Computed values

the reaction Si2H6* → SiH3SiH2* + H* on Si-terminated tetragonal MoSi2(112) precovered with 9.7 CO per nm², 1.24 nm² cell by rev-vdW-DF2 (remark: this method missed its lab check on clean surfaces' barriers; the surface itself rearranges; the layer has a lower arrangement that the search missed; the layer rearranges into a higher form than its reference, and a lower one may exist; may include a further rebuilding of the surface; a lower path may have been missed; the top lies below the separated reactants or products) => forward barrier Ea,fwd, referenced to the adsorbed reactant 0.30 eV
reaction N2H4* → 2 NH2* on Ru(0001) precovered with 2.9 tmm per nm², 1.02 nm² cell, tmm: trimethylenemethane by RPBE//rev-vdW-DF2 (remark: the reactant is unbound in this method, so this means little) => forward barrier Ea,fwd, referenced to the adsorbed reactant 0.42 eV
CH3CH(CH3)OH* → CH3C(CH3)OH* + H* on Rh(111) at an hfac precoverage of 1.3 nm⁻², 1.57 nm² cell, hfac: hexafluoroacetylacetonate by r2SCAN+rVV10//rev-vdW-DF2 (remark: the same calculation in rev-vdW-DF2 missed its lab check on clean surfaces' barriers; the slab's lower magnetic state isn't used) => forward barrier Ea,fwd, referenced to the adsorbed reactant 1.03 eV
the reaction Al(hfac)I* → Al(hfac)* + I* on Al/Cu-terminated θ-CuAl2(101), hfac: hexafluoroacetylacetonate by RPBE//rev-vdW-DF2 => forward barrier Ea,fwd, referenced to the adsorbed reactant 0.28 eV